Relaxed structures from a DFT study of W on Si's site at the C core of the basal 90° Shockley partial in SiC (P63mc)

They can include metastable forms and reference structures, such as a clean host or a free molecule. Learned potentials proposed many of the starting structures, and made any amorphous part.

The defect in the dipole's cell (C448Si447W), relaxed in r2SCAN:
896
Lattice="19.5527 -20.1928 -1.5565 17.7566 20.1928 1.5522 0 0 12.3107" pbc="T T T"
Si 8.84 -2.464 -0.056
C 17.584 -17.964 -0.012
Si 19.377 -17.343 -0.006
C 19.46 -15.449 -0.007
Si 15.942 -14.793 -0.009
Si 21.249 -14.826 -0.006
C 15.971 -12.902 -0.01
C 21.286 -12.923 -0.009
Si 14.207 -12.271 -0.012
Si 19.514 -12.287 -0.01
Si 24.855 -12.31 -0.014
C 14.203 -10.397 -0.014
C 19.521 -10.395 -0.012
C 24.866 -10.398 -0.012
Si 12.427 -9.785 -0.014
Si 17.742 -9.762 -0.012
Si 23.084 -9.756 -0.011
Si 28.434 -9.758 -0.013
C 12.406 -7.909 -0.02
C 17.718 -7.869 -0.014
C 23.075 -7.845 -0.011
C 28.441 -7.829 -0.008
Si 8.88 -7.353 -0.029
Si 14.164 -7.271 -0.018
Si 19.487 -7.239 -0.013
Si 24.857 -7.198 -0.009
Si 30.234 -7.203 -0.016
C 8.878 -5.5 -0.047
C 14.115 -5.39 -0.021
C 19.432 -5.349 -0.014
C 24.827 -5.286 -0.005
C 30.259 -5.286 -0.02
Si 5.403 -4.828 -0.009
Si 10.624 -4.845 -0.03
Si 15.861 -4.739 -0.018
Si 21.197 -4.706 -0.014
Si 32.08 -4.687 -0.01
Si 26.617 -4.617 0.03
C 10.594 -2.977 -0.035
C 5.489 -2.944 0
C 15.749 -2.846 -0.018
C 21.081 -2.81 -0.017
C 32.163 -2.782 -0.015
Si 3.793 -2.245 0.018
Si 13.954 -2.237 -0.026
Si 19.26 -2.196 -0.015
Si 24.64 -2.116 0.008
Si 30.375 -2.106 -0.029
C 13.721 -0.351 -0.024
C 19.053 -0.311 -0.013
C 36.016 -0.303 -0.004
C 26.563 -2.684 0.09
C 4.08 -0.353 0.071
Si 5.996 0.204 0.112
Si 27.171 0.536 0.368
Si 9.325 0.239 1.429
Si 25.08 0.533 1.399
C 20.238 -17.981 1.536
C 22.125 -15.469 1.535
C 16.81 -15.431 1.529
Si 23.925 -14.856 1.53
Si 18.588 -14.808 1.53
C 13.328 -12.881 1.528
C 18.625 -12.911 1.529
C 23.957 -12.942 1.527
Si 16.858 -12.279 1.527
Si 22.181 -12.297 1.529
C 11.549 -10.409 1.525
C 16.859 -10.395 1.525
C 22.191 -10.395 1.528
C 27.541 -10.406 1.526
Si 9.772 -9.809 1.525
Si 15.082 -9.77 1.524
Si 20.408 -9.761 1.527
Si 25.76 -9.753 1.527
C 9.761 -7.944 1.516
C 15.058 -7.886 1.52
C 20.389 -7.861 1.526
C 25.761 -7.831 1.529
Si 11.521 -7.312 1.52
Si 16.819 -7.251 1.523
Si 22.165 -7.225 1.527
Si 27.548 -7.186 1.535
C 6.236 -5.486 1.531
C 11.492 -5.442 1.516
C 16.764 -5.365 1.521
C 22.116 -5.33 1.527
C 27.556 -5.267 1.546
Si 8.006 -4.927 1.499
Si 13.227 -4.771 1.518
Si 18.519 -4.723 1.523
Si 23.889 -4.676 1.531
Si 29.383 -4.654 1.533
C 8.021 -3.106 1.463
C 2.886 -2.876 1.549
C 13.139 -2.879 1.521
C 18.401 -2.83 1.522
C 23.773 -2.782 1.532
C 29.454 -2.757 1.533
Si 11.361 -2.285 1.511
Si 16.593 -2.212 1.522
Si 21.935 -2.175 1.526
Si 33.117 -2.172 1.528
C 11.111 -0.394 1.542
C 16.369 -0.326 1.531
C 21.692 -0.293 1.523
C 33.363 -0.279 1.501
Si 14.536 0.289 1.54
Si 19.893 0.328 1.528
Si 35.166 0.337 1.525
Si 29.928 0.396 1.524
C 8.97 2.12 1.496
C 14.383 2.184 1.535
C 19.728 2.22 1.533
C 24.914 2.384 1.548
Si 10.761 2.774 1.524
Si 16.157 2.823 1.534
Si 21.472 2.863 1.534
Si 31.861 2.895 1.545
C 5.258 4.689 1.544
C 10.695 4.672 1.533
C 16.072 4.715 1.537
C 21.399 4.747 1.542
C 31.924 4.782 1.544
Si 7.06 5.315 1.528
Si 12.479 5.325 1.535
Si 17.842 5.355 1.538
Si 23.15 5.4 1.549
Si 28.429 5.458 1.548
C 7.081 7.234 1.535
C 12.449 7.234 1.538
C 17.801 7.251 1.541
C 23.12 7.278 1.547
C 28.428 7.322 1.543
Si 10.659 7.862 1.54
Si 16.017 7.873 1.541
Si 21.343 7.883 1.544
Si 26.652 7.913 1.549
C 10.66 9.778 1.543
C 16.008 9.767 1.544
C 21.327 9.759 1.543
C 26.644 9.774 1.54
Si 14.231 10.407 1.545
Si 19.557 10.393 1.544
Si 24.867 10.378 1.542
C 24.863 12.245 1.54
C 14.251 12.312 1.548
C 19.568 12.283 1.547
Si 16.04 12.931 1.548
Si 21.343 12.891 1.546
C 21.383 14.772 1.55
Si 6.349 -2.383 1.565
Si 27.661 -2.092 1.606
C 1.353 -0.319 1.552
Si 3.167 0.296 1.568
C 3.365 2.188 1.556
C 30.086 2.289 1.558
Si 5.195 2.783 1.555
Si 26.666 2.99 1.6
C 26.668 4.845 1.573
C 16.094 14.825 1.551
Si 17.89 15.449 1.553
C 18.004 17.345 1.559
Si 16.257 17.995 1.555
C 28.157 -0.239 1.736
C 6.74 -0.548 1.808
C 8.238 -0.556 2.627
C 8.875 -5.505 3.045
Si 10.607 -4.831 3.048
C 10.559 -2.936 3.049
Si 8.785 -2.38 2.961
Si 24.681 -2.12 3.04
C 24.411 -0.238 2.996
C 30.822 -0.248 3.014
Si 22.556 0.359 3.041
Si 7.936 2.736 3.023
C 7.955 4.653 3.049
C 17.58 -17.963 3.068
Si 19.373 -17.342 3.074
C 19.457 -15.449 3.071
Si 15.953 -14.78 3.068
Si 21.246 -14.825 3.072
C 15.979 -12.895 3.068
C 21.285 -12.922 3.068
Si 14.21 -12.274 3.068
Si 19.513 -12.287 3.068
Si 24.856 -12.312 3.065
C 14.206 -10.4 3.064
C 19.52 -10.395 3.067
C 24.867 -10.399 3.066
Si 12.43 -9.79 3.062
Si 17.741 -9.764 3.065
Si 23.084 -9.756 3.067
Si 28.433 -9.757 3.067
C 12.412 -7.919 3.053
C 17.716 -7.871 3.062
C 23.075 -7.845 3.066
C 28.441 -7.829 3.075
Si 8.881 -7.357 3.058
Si 14.167 -7.276 3.057
Si 19.486 -7.24 3.064
Si 24.857 -7.199 3.068
Si 30.234 -7.203 3.076
C 14.123 -5.398 3.052
C 19.429 -5.35 3.063
C 24.83 -5.289 3.067
C 30.261 -5.287 3.084
Si 5.396 -4.834 3.08
Si 15.865 -4.741 3.059
Si 21.195 -4.708 3.064
Si 32.087 -4.695 3.075
Si 26.62 -4.62 3.074
C 5.472 -2.957 3.102
C 15.758 -2.848 3.061
C 21.075 -2.816 3.062
C 32.183 -2.8 3.08
C 26.571 -2.688 3.077
Si 3.771 -2.254 3.095
Si 13.964 -2.242 3.064
Si 19.256 -2.198 3.061
Si 30.413 -2.11 3.07
C 3.964 -0.355 3.121
C 13.687 -0.36 3.108
C 19.04 -0.314 3.056
C 36.004 -0.302 3.076
Si 11.817 0.228 3.145
Si 0.509 0.319 3.095
Si 17.238 0.313 3.061
Si 32.566 0.362 3.053
C 6.072 2.126 3.088
C 11.668 2.129 3.081
C 17.073 2.206 3.067
C 22.358 2.245 3.075
C 32.714 2.256 3.077
C 27.53 2.376 3.147
Si 2.495 2.826 3.099
Si 13.459 2.789 3.078
Si 18.828 2.843 3.069
Si 24.074 2.927 3.097
Si 34.49 2.872 3.078
Si 29.28 2.999 3.093
C 13.382 4.687 3.075
C 18.744 4.73 3.076
C 24.034 4.798 3.099
C 29.303 4.851 3.083
Si 9.762 5.287 3.07
Si 15.163 5.339 3.077
Si 20.504 5.371 3.079
Si 25.786 5.442 3.106
Si 31.073 5.438 3.082
C 9.761 7.214 3.077
C 15.125 7.242 3.079
C 20.465 7.259 3.082
C 25.771 7.308 3.091
Si 7.98 7.867 3.077
Si 13.337 7.866 3.08
Si 18.686 7.877 3.08
Si 23.995 7.899 3.086
Si 29.312 7.92 3.082
C 13.333 9.771 3.083
C 18.672 9.763 3.082
C 23.982 9.764 3.081
Si 11.555 10.424 3.083
Si 16.899 10.4 3.083
Si 22.208 10.381 3.083
C 11.568 12.347 3.086
C 16.917 12.298 3.086
C 22.208 12.257 3.085
Si 23.98 12.848 3.081
Si 18.697 12.916 3.087
Si 13.366 12.954 3.085
C 18.75 14.805 3.091
C 13.41 14.854 3.086
Si 20.535 15.422 3.091
Si 15.221 15.469 3.089
C 15.328 17.367 3.091
Si 18.911 17.977 3.099
Si 5.755 0.231 3.174
Si 27.878 0.564 3.442
Si 8.296 0.204 4.373
C 8.04 -3.027 4.535
Si 29.972 0.541 4.472
C 8.79 2.077 4.538
C 20.235 -17.979 4.614
C 22.124 -15.466 4.612
C 16.808 -15.433 4.608
Si 23.924 -14.852 4.609
Si 18.588 -14.809 4.61
C 13.325 -12.888 4.607
C 18.625 -12.912 4.608
C 23.957 -12.94 4.604
Si 16.858 -12.279 4.607
Si 22.18 -12.296 4.607
C 11.552 -10.411 4.602
C 16.859 -10.395 4.605
C 22.191 -10.395 4.606
C 27.54 -10.408 4.604
Si 9.774 -9.816 4.602
Si 15.083 -9.771 4.603
Si 20.409 -9.76 4.605
Si 25.761 -9.754 4.606
C 9.766 -7.957 4.592
C 15.058 -7.886 4.598
C 20.391 -7.859 4.603
C 25.76 -7.83 4.608
Si 11.525 -7.323 4.588
Si 16.82 -7.252 4.601
Si 22.168 -7.223 4.605
Si 27.543 -7.177 4.614
C 6.248 -5.478 4.608
C 11.501 -5.458 4.578
C 16.765 -5.367 4.599
C 22.122 -5.325 4.604
C 27.533 -5.243 4.625
Si 8.011 -4.886 4.576
Si 13.241 -4.793 4.594
Si 18.521 -4.725 4.601
Si 23.901 -4.669 4.604
Si 29.338 -4.603 4.609
C 2.878 -2.871 4.632
C 13.173 -2.912 4.596
C 18.406 -2.832 4.601
C 23.807 -2.767 4.594
C 29.337 -2.629 4.605
Si 11.404 -2.363 4.613
Si 6.358 -2.313 4.634
Si 16.605 -2.214 4.599
Si 21.947 -2.173 4.595
Si 33.128 -2.173 4.61
C 1.355 -0.319 4.647
C 16.406 -0.328 4.6
C 21.694 -0.294 4.57
C 33.363 -0.281 4.608
Si 14.598 0.291 4.607
Si 19.893 0.327 4.586
Si 35.163 0.338 4.619
Si 25.12 0.385 4.596
C 3.37 2.185 4.645
C 14.405 2.185 4.605
C 19.724 2.22 4.605
C 24.961 2.283 4.629
C 30.145 2.391 4.621
Si 10.685 2.687 4.6
Si 5.203 2.777 4.646
Si 16.168 2.827 4.607
Si 21.466 2.863 4.61
Si 31.895 2.938 4.618
C 10.658 4.623 4.61
C 5.26 4.685 4.628
C 16.077 4.717 4.613
C 21.397 4.748 4.617
C 26.666 4.832 4.648
C 31.944 4.81 4.619
Si 7.065 5.299 4.606
Si 12.457 5.301 4.612
Si 17.846 5.357 4.615
Si 23.144 5.413 4.625
Si 28.429 5.447 4.631
C 7.082 7.225 4.614
C 12.438 7.22 4.616
C 17.802 7.252 4.619
C 23.116 7.286 4.624
C 28.428 7.315 4.623
Si 10.656 7.86 4.616
Si 16.018 7.873 4.618
Si 21.341 7.886 4.621
Si 26.653 7.91 4.627
C 10.659 9.777 4.62
C 16.008 9.767 4.62
C 21.325 9.761 4.622
C 26.644 9.77 4.618
Si 14.231 10.408 4.621
Si 19.556 10.393 4.622
Si 24.867 10.375 4.621
C 24.863 12.242 4.619
C 14.25 12.314 4.624
C 19.566 12.282 4.625
Si 16.039 12.932 4.625
Si 21.34 12.889 4.625
C 16.093 14.826 4.628
C 21.377 14.769 4.63
Si 17.888 15.45 4.63
C 18.001 17.348 4.636
Si 16.252 17.995 4.632
Si 27.379 -2.064 4.672
C 6.553 -0.413 4.729
Si 3.173 0.293 4.678
Si 26.672 2.971 4.674
C 11.012 -0.531 4.798
C 26.894 -0.233 4.796
C 9.48 -0.564 5.529
Si 8.965 -2.397 5.994
C 17.583 -17.964 6.145
C 19.459 -15.449 6.15
Si 15.942 -14.794 6.146
C 15.972 -12.903 6.145
C 21.286 -12.922 6.147
Si 14.208 -12.273 6.144
Si 19.514 -12.287 6.146
Si 24.856 -12.313 6.143
C 14.205 -10.399 6.142
C 19.521 -10.395 6.144
C 24.867 -10.4 6.144
Si 12.429 -9.79 6.141
Si 17.741 -9.763 6.143
Si 23.084 -9.757 6.144
Si 28.434 -9.758 6.142
C 12.41 -7.917 6.135
C 17.717 -7.87 6.141
C 23.075 -7.845 6.144
C 28.442 -7.829 6.148
Si 8.882 -7.365 6.126
Si 14.167 -7.279 6.139
Si 19.487 -7.24 6.142
Si 24.856 -7.198 6.146
Si 30.234 -7.203 6.139
C 8.887 -5.519 6.103
C 14.125 -5.402 6.137
C 19.432 -5.35 6.141
C 24.827 -5.286 6.15
C 30.259 -5.286 6.135
Si 10.639 -4.891 6.134
Si 5.398 -4.827 6.144
Si 15.87 -4.745 6.139
Si 21.198 -4.706 6.141
Si 32.08 -4.687 6.145
C 10.648 -3.059 6.135
C 15.771 -2.854 6.14
C 21.084 -2.811 6.137
C 32.163 -2.782 6.14
Si 13.987 -2.249 6.138
Si 19.264 -2.198 6.138
Si 30.375 -2.106 6.127
C 13.796 -0.359 6.147
C 19.063 -0.312 6.136
C 24.233 -0.262 6.099
C 30.644 -0.215 6.079
Si 17.255 0.313 6.14
Si 22.489 0.349 6.122
Si 32.499 0.373 6.126
C 11.7 2.127 6.126
C 17.078 2.206 6.145
C 22.348 2.244 6.146
Si 7.955 2.72 6.119
Si 13.476 2.801 6.136
Si 18.832 2.842 6.148
C 7.963 4.644 6.143
C 13.389 4.695 6.148
Si 9.764 5.288 6.146
Si 19.376 -17.343 6.153
Si 21.248 -14.825 6.151
Si 26.617 -4.617 6.185
C 5.471 -2.945 6.15
C 26.562 -2.684 6.245
Si 3.777 -2.246 6.177
Si 24.64 -2.116 6.163
C 4.037 -0.352 6.239
C 36.011 -0.303 6.153
Si 12 0.231 6.175
Si 0.5 0.321 6.174
C 6.101 2.132 6.204
C 32.702 2.258 6.156
C 27.518 2.352 6.226
Si 2.491 2.831 6.178
Si 24.068 2.931 6.151
Si 29.271 2.947 6.175
Si 34.486 2.869 6.16
C 18.747 4.729 6.153
C 24.031 4.8 6.157
C 29.297 4.82 6.168
Si 15.168 5.344 6.15
Si 20.505 5.371 6.157
Si 25.785 5.439 6.18
Si 31.067 5.426 6.16
C 9.762 7.215 6.153
C 15.128 7.244 6.155
C 20.465 7.259 6.16
C 25.771 7.306 6.168
Si 7.981 7.865 6.154
Si 13.339 7.865 6.153
Si 18.686 7.878 6.158
Si 23.995 7.897 6.164
Si 29.313 7.919 6.159
C 13.335 9.77 6.157
C 18.672 9.763 6.16
C 23.982 9.762 6.16
Si 11.557 10.419 6.159
Si 16.899 10.401 6.16
Si 22.209 10.383 6.16
C 11.574 12.335 6.164
C 16.916 12.298 6.163
C 22.212 12.261 6.162
Si 18.696 12.916 6.164
Si 23.987 12.852 6.159
Si 13.368 12.952 6.165
C 18.746 14.806 6.169
C 13.416 14.85 6.168
Si 20.531 15.424 6.171
Si 15.223 15.468 6.168
C 15.334 17.365 6.172
Si 18.905 17.978 6.182
Si 5.909 0.229 6.306
Si 27.171 0.536 6.524
Si 9.432 0.18 7.359
C 8.052 -3.059 7.528
Si 8.019 -4.9 7.62
Si 25.079 0.532 7.555
C 8.989 2.087 7.59
C 20.238 -17.981 7.695
C 22.126 -15.468 7.693
C 16.81 -15.431 7.685
Si 23.927 -14.856 7.689
Si 18.588 -14.807 7.686
C 13.328 -12.881 7.683
C 18.625 -12.911 7.684
C 23.957 -12.943 7.684
Si 16.858 -12.279 7.683
Si 22.181 -12.297 7.685
C 11.55 -10.41 7.682
C 16.859 -10.395 7.681
C 22.192 -10.395 7.684
C 27.541 -10.407 7.681
Si 9.773 -9.812 7.682
Si 15.083 -9.772 7.681
Si 20.408 -9.761 7.683
Si 25.761 -9.754 7.683
C 9.763 -7.949 7.672
C 15.059 -7.888 7.679
C 20.389 -7.861 7.682
C 25.761 -7.832 7.685
Si 11.527 -7.326 7.68
Si 16.82 -7.253 7.68
Si 22.165 -7.226 7.683
Si 27.548 -7.186 7.69
C 6.247 -5.475 7.677
C 11.506 -5.467 7.679
C 16.767 -5.368 7.679
C 22.116 -5.331 7.682
C 27.555 -5.267 7.701
Si 13.237 -4.782 7.675
Si 18.523 -4.725 7.68
Si 23.889 -4.676 7.686
Si 29.383 -4.654 7.688
C 2.88 -2.878 7.706
C 13.167 -2.892 7.677
C 18.411 -2.832 7.679
C 23.773 -2.782 7.687
C 29.454 -2.757 7.688
Si 6.36 -2.378 7.685
Si 11.399 -2.309 7.66
Si 16.61 -2.214 7.681
Si 21.936 -2.176 7.682
Si 33.117 -2.172 7.685
C 11.195 -0.418 7.691
C 1.343 -0.319 7.715
C 16.417 -0.327 7.682
C 21.693 -0.294 7.678
C 33.362 -0.279 7.658
Si 3.153 0.297 7.737
Si 14.612 0.295 7.69
Si 19.895 0.328 7.684
Si 35.164 0.337 7.683
Si 29.928 0.395 7.679
C 3.362 2.191 7.719
C 14.403 2.189 7.679
C 19.728 2.22 7.688
C 30.086 2.289 7.713
C 24.913 2.384 7.704
Si 5.193 2.79 7.718
Si 10.773 2.768 7.66
Si 16.168 2.829 7.684
Si 21.472 2.863 7.689
Si 31.861 2.895 7.7
C 5.257 4.692 7.705
C 10.697 4.669 7.681
C 16.078 4.719 7.689
C 21.399 4.747 7.697
C 26.668 4.845 7.728
C 31.924 4.781 7.699
Si 7.064 5.301 7.68
Si 12.48 5.326 7.688
Si 17.846 5.358 7.692
Si 23.15 5.4 7.705
Si 28.429 5.457 7.703
C 7.083 7.225 7.692
C 12.449 7.235 7.694
C 17.803 7.252 7.696
C 23.12 7.278 7.703
C 28.429 7.321 7.698
Si 10.659 7.861 7.692
Si 16.019 7.875 7.695
Si 21.343 7.883 7.699
Si 26.652 7.911 7.704
C 10.66 9.777 7.698
C 16.008 9.768 7.698
C 21.327 9.759 7.699
C 26.644 9.77 7.696
Si 14.231 10.407 7.698
Si 19.557 10.393 7.699
Si 24.867 10.374 7.698
C 24.864 12.239 7.695
C 14.25 12.312 7.702
C 19.567 12.283 7.702
Si 16.039 12.931 7.703
Si 21.342 12.891 7.701
C 16.092 14.825 7.707
C 21.38 14.771 7.705
Si 17.887 15.449 7.709
C 17.999 17.345 7.717
Si 16.253 17.995 7.712
Si 27.66 -2.092 7.762
Si 26.665 2.99 7.756
C 6.751 -0.548 7.891
C 28.157 -0.239 7.891
C 8.284 -0.576 8.582
Si 8.804 -2.386 9.062
Si 7.962 2.697 9.138
C 17.579 -17.963 9.224
Si 19.372 -17.341 9.229
C 19.457 -15.448 9.227
Si 15.952 -14.78 9.224
Si 21.246 -14.824 9.228
C 15.978 -12.895 9.223
C 21.285 -12.921 9.224
Si 14.21 -12.274 9.224
Si 19.513 -12.287 9.224
Si 24.859 -12.314 9.22
C 14.206 -10.4 9.221
C 19.52 -10.395 9.222
C 24.869 -10.401 9.222
Si 12.431 -9.79 9.221
Si 17.741 -9.764 9.221
Si 23.085 -9.757 9.222
Si 28.434 -9.757 9.222
C 12.413 -7.92 9.217
C 17.717 -7.871 9.22
C 23.075 -7.846 9.222
C 28.441 -7.829 9.23
Si 8.878 -7.348 9.205
Si 14.167 -7.275 9.217
Si 19.486 -7.24 9.221
Si 24.857 -7.199 9.223
Si 30.234 -7.203 9.232
C 8.872 -5.49 9.182
C 14.124 -5.396 9.215
C 19.43 -5.351 9.22
C 24.83 -5.289 9.222
C 30.261 -5.287 9.24
Si 5.4 -4.835 9.224
Si 10.611 -4.834 9.195
Si 15.867 -4.741 9.217
Si 21.196 -4.708 9.221
Si 32.087 -4.695 9.231
Si 26.62 -4.62 9.23
C 5.484 -2.964 9.23
C 10.562 -2.952 9.175
C 15.766 -2.849 9.219
C 21.077 -2.816 9.22
C 32.182 -2.8 9.236
C 26.57 -2.688 9.232
Si 3.784 -2.253 9.241
Si 13.977 -2.234 9.218
Si 19.26 -2.199 9.22
Si 24.681 -2.12 9.196
Si 30.413 -2.11 9.226
C 13.77 -0.346 9.226
C 19.047 -0.314 9.218
C 36.003 -0.301 9.235
C 24.41 -0.238 9.152
C 30.822 -0.248 9.17
Si 11.934 0.245 9.227
Si 17.25 0.314 9.224
Si 22.554 0.358 9.198
Si 32.565 0.362 9.209
C 6.098 2.119 9.237
C 11.706 2.153 9.21
C 17.075 2.208 9.224
C 22.357 2.245 9.231
C 32.714 2.257 9.233
Si 13.484 2.805 9.22
Si 18.83 2.844 9.225
Si 34.489 2.872 9.235
Si 29.28 2.999 9.248
C 7.974 4.628 9.203
C 13.396 4.701 9.226
C 18.746 4.731 9.231
C 29.303 4.851 9.238
Si 9.774 5.29 9.218
Si 15.172 5.347 9.23
Si 20.505 5.372 9.235
Si 31.073 5.438 9.238
C 9.763 7.215 9.23
C 15.13 7.248 9.234
C 20.465 7.26 9.237
C 25.771 7.307 9.247
Si 7.982 7.865 9.231
Si 13.342 7.871 9.233
Si 18.686 7.878 9.235
Si 23.995 7.898 9.242
Si 29.313 7.919 9.238
C 13.335 9.775 9.237
C 18.672 9.764 9.238
C 23.982 9.763 9.237
Si 11.555 10.425 9.237
Si 16.899 10.401 9.238
Si 22.209 10.383 9.238
C 11.568 12.347 9.241
C 16.916 12.298 9.241
C 22.212 12.261 9.239
Si 18.697 12.916 9.242
Si 23.985 12.854 9.233
Si 13.366 12.954 9.24
C 18.748 14.805 9.246
C 13.41 14.854 9.242
Si 20.533 15.421 9.247
Si 15.22 15.469 9.245
C 15.327 17.367 9.248
C 3.992 -0.355 9.268
Si 5.82 0.214 9.298
Si 0.508 0.32 9.256
C 27.53 2.376 9.302
Si 2.497 2.827 9.258
Si 24.073 2.927 9.253
C 24.033 4.798 9.254
Si 25.785 5.442 9.262
Si 18.907 17.978 9.257
Si 27.878 0.564 9.598
W 8.771 0.194 10.585
Si 29.972 0.541 10.628
C 9.762 -7.945 10.745
Si 11.521 -7.311 10.747
C 11.492 -5.442 10.737
Si 8.013 -4.88 10.719
Si 13.227 -4.772 10.747
C 8.048 -3.016 10.675
C 13.136 -2.886 10.743
Si 11.352 -2.287 10.721
C 11.053 -0.435 10.694
C 21.693 -0.294 10.729
Si 19.892 0.328 10.748
C 8.897 2.174 10.741
Si 10.778 2.757 10.747
C 20.239 -17.979 10.766
C 22.126 -15.467 10.765
C 16.808 -15.433 10.763
Si 23.927 -14.855 10.761
Si 18.587 -14.809 10.766
C 13.324 -12.887 10.762
C 18.624 -12.912 10.763
C 23.958 -12.942 10.758
Si 16.858 -12.278 10.763
Si 22.181 -12.297 10.761
C 11.549 -10.408 10.759
C 16.859 -10.394 10.761
C 22.192 -10.395 10.761
C 27.54 -10.408 10.758
Si 9.773 -9.809 10.757
Si 15.083 -9.769 10.759
Si 20.409 -9.76 10.76
Si 25.761 -9.753 10.761
C 15.058 -7.884 10.757
C 20.391 -7.859 10.759
C 25.76 -7.83 10.763
Si 16.82 -7.251 10.758
Si 22.168 -7.223 10.76
Si 27.543 -7.177 10.769
C 6.25 -5.473 10.759
C 16.765 -5.366 10.757
C 22.123 -5.325 10.76
C 27.533 -5.243 10.78
Si 18.52 -4.724 10.758
Si 23.901 -4.669 10.759
Si 29.338 -4.603 10.765
C 2.892 -2.871 10.784
C 18.404 -2.831 10.759
C 23.807 -2.767 10.751
C 29.336 -2.629 10.761
Si 6.356 -2.322 10.763
Si 16.602 -2.212 10.759
Si 21.947 -2.173 10.752
Si 33.128 -2.172 10.766
Si 27.379 -2.064 10.827
C 6.625 -0.462 10.803
C 1.371 -0.319 10.8
C 16.404 -0.326 10.764
C 33.363 -0.281 10.764
Si 3.201 0.29 10.824
Si 14.593 0.296 10.763
Si 35.162 0.338 10.776
Si 25.119 0.385 10.751
C 3.385 2.183 10.798
C 14.404 2.191 10.763
C 19.723 2.22 10.763
C 24.961 2.283 10.785
C 30.144 2.391 10.777
Si 5.224 2.767 10.796
Si 16.168 2.829 10.765
Si 21.465 2.863 10.767
Si 31.895 2.938 10.774
Si 26.671 2.971 10.829
C 5.269 4.678 10.783
C 10.686 4.661 10.761
C 16.079 4.72 10.768
C 21.396 4.749 10.773
C 26.666 4.832 10.804
C 31.944 4.81 10.775
Si 7.073 5.289 10.76
Si 12.48 5.323 10.765
Si 17.847 5.358 10.771
Si 23.143 5.413 10.781
Si 28.429 5.447 10.787
C 7.087 7.218 10.767
C 12.447 7.233 10.771
C 17.803 7.253 10.774
C 23.116 7.286 10.78
C 28.428 7.315 10.779
Si 10.659 7.863 10.77
Si 16.02 7.876 10.773
Si 21.341 7.886 10.777
Si 26.653 7.911 10.783
C 10.66 9.778 10.775
C 16.009 9.769 10.776
C 21.326 9.762 10.777
C 26.644 9.771 10.774
Si 14.232 10.41 10.776
Si 19.556 10.393 10.777
Si 24.867 10.378 10.775
C 24.863 12.246 10.772
C 14.25 12.315 10.779
C 19.567 12.282 10.78
Si 16.039 12.932 10.78
Si 21.342 12.89 10.779
C 16.093 14.826 10.783
C 21.381 14.768 10.782
Si 17.889 15.45 10.786
C 18.001 17.348 10.794
Si 16.252 17.995 10.789
C 26.894 -0.233 10.952
C 8.826 -0.626 12.232
C 30.644 -0.215 12.235
C 24.233 -0.262 12.255
Si 11.882 0.243 12.265
Si 0.508 0.321 12.324
Si 17.238 0.314 12.305
Si 22.49 0.349 12.278
Si 32.499 0.373 12.281
C 11.692 2.15 12.289
C 17.071 2.207 12.306
C 22.348 2.244 12.301
C 32.702 2.258 12.312
Si 7.968 2.738 12.322
Si 2.496 2.829 12.327
Si 13.476 2.801 12.299
Si 18.828 2.841 12.306
Si 24.068 2.932 12.307
Si 29.271 2.947 12.331
Si 34.485 2.869 12.316
C 7.971 4.653 12.305
C 13.391 4.698 12.305
C 18.745 4.729 12.31
C 24.031 4.8 12.313
C 29.296 4.82 12.324
Si 9.774 5.298 12.305
Si 15.169 5.344 12.307
Si 20.504 5.37 12.313
Si 25.785 5.44 12.336
Si 31.066 5.427 12.316
C 9.765 7.219 12.309
C 15.129 7.245 12.311
C 20.465 7.259 12.315
C 25.771 7.307 12.323
Si 7.981 7.866 12.308
Si 13.342 7.87 12.311
Si 18.686 7.877 12.314
Si 23.995 7.898 12.319
Si 29.312 7.921 12.315
C 13.336 9.772 12.314
C 18.672 9.763 12.316
C 23.983 9.764 12.315
Si 11.557 10.42 12.315
Si 16.899 10.401 12.316
Si 22.21 10.384 12.316
C 11.574 12.336 12.319
C 16.916 12.299 12.319
C 22.213 12.262 12.317
Si 18.698 12.917 12.319
Si 23.987 12.856 12.313
Si 13.369 12.952 12.32
C 18.75 14.807 12.323
C 13.416 14.85 12.324
Si 20.537 15.424 12.324
Si 15.224 15.468 12.324
C 15.334 17.365 12.328
Si 18.916 17.978 12.335
C 6.133 2.12 12.352
C 27.518 2.353 12.381
